Mn2FeSn3 in Cmmm, No. 65 was studied in PBEsol, where its total magnetic moment per atom equals 0.96 μB/atom.

Within PBEsol, MnSn2 in I4/mcm, No. 140 is found to have a total magnetic moment per atom of 0.66 μB/atom.

Within HSE06, NaRhF6 in R-3, No. 148 (biaxially strained by -2.4% in the (0001) plane) is found to have a total magnetic moment per atom of 0.25 μB/atom.

Within MS0, antiperovskite Mn3SnN is found to have a total magnetic moment per atom of 2.06 μB/atom. Measurements on Mn3SnN (Pm-3m) find a saturation moment per atom of 0.396 μB (perovskite, ferromagnetic, per Mn atom).

VBr2 in P-3m1, No. 164 was studied in BEEF-vdW, where its total magnetic moment per atom equals 1.00 μB/atom.

Within LDA, CsNaMoCl6 in P312, No. 149 (biaxially strained by +2.4% in the (0001) plane) is found to have a total magnetic moment per atom of 0.22 μB/atom.

Within LDA, Ba2CaRuO6 in I4/m, No. 87 (remark: not the ground state) is found to have a total magnetic moment per atom of 0.15 μB/atom.

MnCo3Ga2 in P2/m, No. 10 was studied in r2SCAN, where its total magnetic moment per atom equals 0.94 μB/atom.